DFT results

The (001) surface of Sn15GeO32 (Fmmm) was studied in r2SCAN, where its surface energy γ equals 1.37 J/m².
Within r2SCAN, the (301) surface of Co<sub>5</sub>Ni<sub>4</sub> (I4/mmm) is found to have a surface energy γ of 2.27 J/m².
Within r2SCAN, the (0001) surface of Si<sub>5</sub>O(PO<sub>4</sub>)<sub>6</sub> (silicon oxide phosphate) (R-3) (remark: may be polar) is found to have a surface energy γ of 1.56 J/m².
The (21-30) surface of Zr<sub>3</sub>Cu<sub>4</sub>Ge<sub>2</sub> (P-62m) was studied in r2SCAN, where its surface energy γ equals 1.99 J/m².
Within r2SCAN, the (111) surface of Hf6Ir7Al16 (Fm-3m) is found to have a surface energy γ of 1.94 J/m².
The (001) surface of Ag<sub>2</sub>Ga<sub>2</sub>SeS<sub>3</sub> (C2) was studied in r²SCAN+rVV10, where its surface energy γ equals 0.56 J/m².
The (121) surface of Na<sub>2</sub>BeSnS<sub>4</sub> (I-4) was studied in r2SCAN, where its surface energy γ equals 0.48 J/m².
Within r²SCAN+D4, the (101) surface of VTe<sub>2</sub>I<sub>2</sub> (C2/m) is found to have a surface energy γ of 0.15 J/m².
Within r2SCAN, the (01-12) surface of TlLa<sub>12</sub>Ag<sub>3</sub>Ge<sub>4</sub>S<sub>28</sub> (P3) (remark: perhaps lowered by a distortion) is found to have a surface energy γ of 0.63 J/m².
Within r2SCAN, the (001) surface of Na<sub>3</sub>LiWO<sub>5</sub> (P-1) is found to have a surface energy γ of 0.59 J/m².
Within r²SCAN+rVV10, the (11-26) surface of Bi2AsSe (R-3m) is found to have a surface energy γ of 0.32 J/m².
Within r2SCAN, the (101) surface of orthorhombic calcium manganese oxide (remark: may be polar) is found to have a surface energy γ of 1.44 J/m².
The (031) surface of ScO (Pmmn) was studied in r2SCAN, where its surface energy γ equals 0.98 J/m².
The (100) surface of AgHgBr<sub>3</sub> (P2<sub>1</sub>/m) was studied in r²SCAN+D4, where its surface energy γ equals 0.24 J/m².
The (011) surface of Hf3AlC (Cmcm) was studied in r2SCAN, where its surface energy γ equals 2.10 J/m².
The (101) surface of Y<sub>2</sub>SiTe (I4<sub>1</sub>/amd) was studied in r2SCAN, where its surface energy γ equals 0.73 J/m².
Within r2SCAN, the (101) surface of LaAgF<sub>4</sub> (P4/mmm) is found to have a surface energy γ of 0.43 J/m².
The (001) surface of SnGeS<sub>4</sub> (I-4) was studied in r²SCAN+rVV10 (remark: perhaps lowered by a distortion), where its surface energy γ equals 0.57 J/m².
Within r²SCAN+rVV10, the (01-15) surface of AgSbTe<sub>2</sub> (silver antimony ditelluride) (R-3m) (remark: perhaps lowered by a distortion) is found to have a surface energy γ of 0.40 J/m².
The (011) surface of karrooite (magnesium dititanate) (Cmcm) was studied in r²SCAN+rVV10, where its surface energy γ equals 1.22 J/m².
Within PBEsol, the (011) surface of HfTa<sub>2</sub>C<sub>2</sub> (Immm) is found to have a surface energy γ of 2.91 J/m².
The (211) surface of LiAlGeS<sub>4</sub> (I-4) was studied in r²SCAN+rVV10 (remark: may be polar), where its surface energy γ equals 0.82 J/m².
The (100) surface of SiC<sub>6</sub>P<sub>2</sub>H<sub>18</sub>Cl<sub>4</sub> (P2<sub>1</sub>/c) was studied in r²SCAN+rVV10, where its surface energy γ equals 0.11 J/m².
The (110) surface of Zr<sub>4</sub>Zn<sub>2</sub>N (Fd-3m) was studied in r²SCAN+rVV10, where its surface energy γ equals 2.19 J/m².